bond scission of adsorbed MoF₄ that gives MoF₃* and F* on molybdenum (110) by optB88-vdW//rev-vdW-DF2 (remark: this method puts whole depositions too far uphill) → ΔrE for separately adsorbed species -0.10 eV
elementary step CCHCHCC* + * → CCHCHC* + C* on Ru(0001) by optB88-vdW//rev-vdW-DF2 (remark: not checked against measurements) → ΔrE for separately adsorbed species -0.57 eV